Calculated properties

Crystal	Symmetry	System	Method	Remark	Result
Al4CuIr2	R-3m	ε_biax = +1.5% in the (0001) plane, all other strains zero	DFT (r2SCAN)	-	mean distance to the nearest neighbour 2.523 Å; shortest distance from Ir to its first shell of neighbours 2.511 Å; longest distance from Ir to its first shell of neighbours 2.912 Å
C3H7NO2	P-1	-	mTASK	doubtful	electron effective mass 4.84 m_e
C4H10NO5Re	Pca21	under 0.5 GPa	r2SCAN+D3(BJ)	doubtful	hole mass (harmonic mean over directions) 7.903 m_e
PtSn3S8	P-3m1	-	N12-SX	-	calculated smallest direct gap 2.556 eV
Zn5Hg3S6Se2	P3m1	(0001) in-plane biaxial strain of +0.8%	DFT (PBEsol)	-	energy relative to the unstrained cell 0.861 meV/atom; mean in-plane stress, positive in tension 0.843 GPa
Fe5Mn3	I4/mmm	-	DFT (r2SCAN)	-	transverse speed of sound in a polycrystal 3.377 km/s; elastic Debye temperature 490.9 K
Cd5Ir2Ba	Immm	-	MACE-MPA-0 (machine-learned potential)	-	bulk modulus 46 GPa
Nb3NiO8	Cm	-	DFT (r2SCAN)	-	density 4.925 g/cm³; mean distance to the nearest neighbour 1.915 Å; lattice constant a 12.33 Å; lattice constant b 3.964 Å; lattice constant c 6.709 Å; β of the conventional cell 106.8 °
C18H14O2Se2	P-1	-	sX-LDA	-	calculated smallest direct gap 1.241 eV
In3Sn5	Pmmm	-	MS-PBEl	doubtful: it includes the strain energy of another functional's geometry	formation energy 0.02 eV/atom
Al4ZnAs4Te	R3m	-	DFT (PBEsol)	doubtful	static dielectric constant 11.8
MoMg2O5	Cmcm	-	DD-r2SCANH	-	calculated band gap 3.72 eV